Relaxed structures from a DFT study of the gas-phase oxidative addition WCp2 + Cl2 → WCp2Cl2

They can include metastable forms and fragments. Learned potentials proposed many of the starting structures.

A free molecule (10 C, 2 Cl, 10 H and 1 W atoms, singlet), relaxed in ωB97X-D3(BJ):
23
pbc="F F F"
W -0.286 0.025 -0.32
C 0.995 1.55 -1.613
H 0.503 2.293 -2.236
C 1.348 0.257 -2.028
H 1.17 -0.152 -3.019
C 1.844 -0.476 -0.907
H 2.249 -1.486 -0.931
C 1.84 0.438 0.203
H 2.295 0.252 1.17
C 1.254 1.683 -0.215
H 1.138 2.59 0.374
C -2.182 -0.181 1.098
H -3.111 0.327 0.854
C -1.07 0.408 1.772
H -1.059 1.379 2.261
C -0.042 -0.599 1.805
H 0.879 -0.536 2.373
C -0.49 -1.751 1.071
H 0.034 -2.695 0.938
C -1.834 -1.474 0.676
H -2.454 -2.116 0.057
Cl -1.913 1.603 -1.218
Cl -1.11 -1.339 -2.165

The reactants' complex (10 C, 2 Cl, 10 H and 1 W atoms, triplet), relaxed in ωB97X-D3(BJ):
23
pbc="F F F"
W -0.295 0.204 0.062
C -0.832 -1.162 1.741
H -0.489 -1.042 2.767
C -2.075 -0.677 1.199
H -2.814 -0.075 1.725
C -2.192 -1.16 -0.137
H -3.014 -0.948 -0.821
C -1.041 -1.935 -0.441
H -0.841 -2.434 -1.388
C -0.187 -1.946 0.712
H 0.74 -2.507 0.816
C -0.103 2.478 0.207
H -0.82 3.114 0.724
C 1.04 1.831 0.798
H 1.373 1.935 1.829
C 1.732 1.124 -0.256
H 2.671 0.583 -0.159
C 1.01 1.35 -1.475
H 1.274 0.955 -2.456
C -0.107 2.179 -1.187
H -0.857 2.506 -1.907
Cl 2.353 -2.091 -1.986
Cl 3.473 -2.284 -0.366
